With HSE06 hybrid DFT, we obtain for a (110)-oriented slab of Zr<sub>3</sub>Se (about 8 Å thick) an electronic density of states near the Fermi level (within about 0.2 eV) of 0.699 states/eV per atom.
With r2SCAN meta-GGA, we obtain for a (11-20) slab of Ni<sub>2</sub>TiLaGe<sub>2</sub> in P-3m1, no. 164 (4.1 Å film) an electronic density of states near the Fermi level (within about 0.2 eV) of 0.840 states/eV per atom.
Calculations on InCuCa in P-62m, no. 189 with DFT (PBEsol) yield an electronic density of states near the Fermi level (within about 0.2 eV) of 0.544 states/eV per atom.
With DFT (PBEsol), we obtain for a (100) slab of Cr<sub>4</sub>Mo in I4/m, no. 87 (6.5 Å film) an electronic density of states near the Fermi level (within about 0.2 eV) of 1.269 states/eV per atom.
With HSE06 hybrid DFT, we obtain for Ni<sub>5</sub>Pt<sub>3</sub> in P4/mmm, no. 123 an electronic density of states near the Fermi level (within about 0.2 eV) of 0.452 states/eV per atom, a spin polarization near the Fermi level of -48.08 % and a largest local magnetic moment (spin contribution) of 1.232 μ_B.
Calculations on a (11-20) slab of ZnLa<sub>3</sub>N in R-3c, no. 167 (14.1 Å film) with r2SCAN meta-GGA yield an electronic density of states near the Fermi level (within about 0.2 eV) of 0.730 states/eV per atom.
With rev-vdW-DF2, we obtain for a (110)-oriented slab of ZnAu<sub>2</sub>Ni (about 8 Å thick) an electronic density of states near the Fermi level (within about 0.2 eV) of 0.482 states/eV per atom.
With HSE06 hybrid DFT, we obtain for a (100) slab of AlZnBaSi<sub>2</sub> in I-4m2, no. 119 (8.9 Å film) an electronic density of states near the Fermi level (within about 0.2 eV) of 0.179 states/eV per atom.
With r2SCAN meta-GGA, we obtain for a (110) slab of GaAuZr in Pnma, no. 62 (5.2 Å film) an electronic density of states near the Fermi level (within about 0.2 eV) of 0.526 states/eV per atom.
With r2SCAN meta-GGA, we obtain for a (100) slab of Al<sub>4</sub>FeSc<sub>2</sub>Ge<sub>2</sub> in I4/mmm, no. 139 (4.0 Å film) an electronic density of states near the Fermi level (within about 0.2 eV) of 0.345 states/eV per atom, a spin polarization near the Fermi level of 8.15 % and a largest local magnetic moment (spin contribution) of 2.342 μ_B.
With DFT (PBEsol), we obtain for a (101) slab of ZnAg<sub>4</sub>Sc<sub>5</sub> in P4/mmm, no. 123 (6.6 Å film) (remark: doubtful) an electronic density of states near the Fermi level (within about 0.2 eV) of 1.199 states/eV per atom.
Calculations on a (100) slab of Fe<sub>5</sub>O<sub>8</sub> in C2/m, no. 12 (14.3 Å film) with DFT (PBEsol) yield an electronic density of states near the Fermi level (within about 0.2 eV) of 0.625 states/eV per atom, a spin polarization near the Fermi level of -65.76 % and a largest local magnetic moment (spin contribution) of 3.577 μ_B.
With DFT (PBEsol), we obtain for TaNi4Ga in C2/m an electronic density of states near the Fermi level (within about 0.2 eV) of 0.517 states/eV per atom, a G<sub>VRH</sub> of 78.24 GPa, a VRH-averaged elastic modulus E of 209.5 GPa, a VRH Poisson's ratio of 0.339, a speed of sound (longitudinal, polycrystalline) of 5.352 km s⁻¹ and a S-wave velocity of the polycrystalline material of 2.642 km s⁻¹.
Calculations on the (110) surface of Sr4RhAg2 in C2/m (8.8 Å film) with HSE06 hybrid DFT yield an electronic density of states near the Fermi level (within about 0.2 eV) of 0.565 states/eV per atom.
Calculations on a (11-20) slab of RhIrMg<sub>4</sub>Ge<sub>2</sub> in P-6m2, no. 187 (10.7 Å film) with r2SCAN meta-GGA yield an electronic density of states near the Fermi level (within about 0.2 eV) of 0.424 states/eV per atom.
Calculations on a (100) slab of InCoTi<sub>2</sub> in C2/m, no. 12 (6.2 Å film) with DFT (PBEsol) yield an electronic density of states near the Fermi level (within about 0.2 eV) of 0.896 states/eV per atom.
Calculations on the (11-20) surface of Y3GeTe2 in P-3m1 (8.5 Å film) with HSE06 hybrid DFT yield an electronic density of states near the Fermi level (within about 0.2 eV) of 0.405 states/eV per atom.
Calculations on a (11-20) slab of CuNi<sub>3</sub>Ca<sub>2</sub>Si<sub>2</sub> in P3m1, no. 156 (4.0 Å film) with r2SCAN meta-GGA yield an electronic density of states near the Fermi level (within about 0.2 eV) of 0.663 states/eV per atom.
With r2SCAN meta-GGA, we obtain for a (0001) slab of Hg<sub>3</sub>Eu in P6<sub>3</sub>/mmc, no. 194 (5.0 Å film) (remark: not the ground state) an electronic density of states near the Fermi level (within about 0.2 eV) of 0.797 states/eV per atom and a largest local magnetic moment (spin contribution) of 7.017 μ_B.
With r2SCAN meta-GGA, we obtain for a (100) film of CaZn2GaSi (about 8 Å thick (on the ordered crystal's own axes), with Sr for the outermost Ca) (remark: doubtful) an electronic density of states near the Fermi level (within about 0.2 eV) of 0.257 states/eV per atom.
Calculations on PdBa<sub>2</sub>Ge in R3m, no. 160 with r2SCAN+SOC yield an electronic density of states near the Fermi level (within about 0.2 eV) of 0.526 states/eV per atom and a ⟨v<sub>F</sub>⟩ of 3.418 10⁵ m/s.
Calculations on a (110) slab of Ni<sub>2</sub>TiSc in P4/mmm, no. 123 (4.3 Å film) with DFT-LDA yield an electronic density of states near the Fermi level (within about 0.2 eV) of 1.084 states/eV per atom.
With DFT (PBEsol), we obtain for a (001) slab of SnTa in P2<sub>1</sub>3, no. 198 (13.5 Å film) an electronic density of states near the Fermi level (within about 0.2 eV) of 0.497 states/eV per atom.
With r2SCAN meta-GGA, we obtain for a (110) slab of Al<sub>2</sub>NiSr in Cmcm, no. 63 (7.7 Å film) an electronic density of states near the Fermi level (within about 0.2 eV) of 0.483 states/eV per atom.
With rev-vdW-DF2, we obtain for a (110) slab of GaRuZrSc in P4mm, no. 99 (11.5 Å film) an electronic density of states near the Fermi level (within about 0.2 eV) of 0.665 states/eV per atom.
With HSE06 hybrid DFT, we obtain for a (001) slab of Al<sub>2</sub>GaCa in Pnma, no. 62 (16.9 Å film) (remark: doubtful) an electronic density of states near the Fermi level (within about 0.2 eV) of 0.239 states/eV per atom.
With DFT (PBEsol), we obtain for a (100) slab of IrCs<sub>2</sub>Cl<sub>4</sub>Br<sub>2</sub> in I4/mmm, no. 139 (14.8 Å film) an electronic density of states near the Fermi level (within about 0.2 eV) of 0.816 states/eV per atom, a spin polarization near the Fermi level of -75.00 % and a largest local magnetic moment (spin contribution) of 0.571 μ_B.
With vdW-DF3-opt2, we obtain for a (110) slab of AuZr<sub>3</sub>C in Cmcm, no. 63 (12.9 Å film) an electronic density of states near the Fermi level (within about 0.2 eV) of 0.733 states/eV per atom.
With HSE06 hybrid DFT, we obtain for the (110) surface of Ir2InGa in P4/mmm (6.3 Å film) an electronic density of states near the Fermi level (within about 0.2 eV) of 0.511 states/eV per atom.
With r2SCAN meta-GGA, we obtain for NiAs-type IrSb an electronic density of states near the Fermi level (within about 0.2 eV) of 0.440 states/eV per atom and a ⟨v<sub>F</sub>⟩ of 8.046 10⁵ m/s.
Calculations on a 2D slab of ZrHf<sub>3</sub>S<sub>4</sub>Te<sub>4</sub> in Pm, no. 6 (1 layer) with rev-vdW-DF2 yield an electronic density of states near the Fermi level (within about 0.2 eV) of 0.135 states/eV per atom.
Calculations on Sb<sub>4</sub>SeTe<sub>5</sub> in Imm2, no. 44 with r2SCAN+D4 yield an electronic density of states near the Fermi level (within about 0.2 eV) of 0.639 states/eV per atom.